DFT results

compound; space group; case; functional; remark; formation energy [eV]
Al10Sb5PAs4; P1, no. 1; neutral antisite P on the As sublattice (site 4 of 4), 40-atom supercell, referenced to the pure elements; SevenNet-0 (machine-learned potential); -; -0.1
BaTiO3; C2221; neutral Ti interstitial, 30-atom cell, from the pure elements; GGA-PBEsol; doubtful; 3.1
TiSiC2; P3m1; neutral Ti-on-Si antisite (site 1 of 2), 32-atom cell, from the pure elements; r²SCAN; -; 0.3
K2PdC2; P-3m1, no. 164; neutral H interstitial defect, 30-atom supercell, referenced to the pure elements; GGA-PBE; -; 0.8